With HSE, we obtain for Rb2NaInO3 [Cmme] a calculated band gap of 3.23 eV.